| formula | space group | functional | remark | energy of formation [eV/atom] |
|---|---|---|---|---|
| Sn2Pb2Ag | Ccc2, no. 37 | PBEsol+D3(BJ) | doubtful: it includes the strain energy of another functional's geometry | 0.05 |
| Gd2Mn3Fe12Cu2 | R-3m | PBE+U | - | 0.05 |
| SnGeTe2 | R-3m | DFT-PBEsol | - | -0.18 |
| Pd3ZrSi2Ge2 | Pm, no. 6 | DFT-PBEsol | doubtful: it includes the strain energy of another functional's geometry | -0.46 |
| IrFeReTi | P4mm, no. 99 | TPSS | doubtful: it includes the strain energy of another functional's geometry | -0.08 |
| HfMgCu2O4 | P-3m1, no. 164 | MACE-MPA-0 (machine-learned potential) | - | -1.94 |
| Ta2KAgS6 | Cmmm, no. 65 | PET-MAD-S 1.6 (machine-learned potential) | - | -0.89 |
| WMoS3Se | Cm | r2SCAN+rVV10 | doubtful: it includes the strain energy of another functional's geometry | -0.92 |
| Ru4Ge3Sn | R3, no. 146 | PBE+rVV10L | doubtful: it includes the strain energy of another functional's geometry | -0.20 |
| Zr2Si3C2Ge3 | R3m, no. 160 | DFT (LDA) | doubtful: it includes the strain energy of another functional's geometry | 0.20 |
| V6BC3 | Amm2, no. 38 | r2SCAN+rVV10+SOC | - | -0.59 |
| PtNbSi2 | Pmmm, no. 47 | SCAN | doubtful: it includes the strain energy of another functional's geometry | -0.52 |
| MgBaAg2P2O8 | P-3m1, no. 164 | DFT (LDA) | doubtful: it includes the strain energy of another functional's geometry | -2.32 |
| CdI2-type VTe2 | - | DFT (LDA) | doubtful: it includes the strain energy of another functional's geometry | -0.29 |
| VTi2C2N | I4mm, no. 107 | DFT-PBEsol | - | -1.13 |
| AlSc2As3 | P-6m2, no. 187 | DFT-PBEsol | - | -0.89 |
| PbSiSe3 | R3m, no. 160 | DFT-PBE | doubtful: it includes the strain energy of another functional's geometry | -0.24 |
| B2 NiMn | Pm-3m | MACE-MPA-0 (machine-learned potential) | - | -0.07 |
| NiPtGeSi | Pmn21, no. 31 | MACE-MPA-0 (machine-learned potential) | - | -0.48 |
| TiZr2HfSe8 | Amm2, no. 38 | vdW-DF | - | -1.26 |
| CaCu2ZrS4 | Pc | DFT-PBEsol | - | -1.20 |
| Sn3CoHf5 | P63/mcm, no. 193 | DFT-PBEsol | - | -0.47 |
| PtSe2 | P63/mmc, no. 194 | MACE-MPA-0 (machine-learned potential) | doubtful: it includes the strain energy of another functional's geometry | 0.01 |
| defect chalcopyrite In2ZnSe4 | - | PET-OMAD-S (machine-learned potential) | - | -0.56 |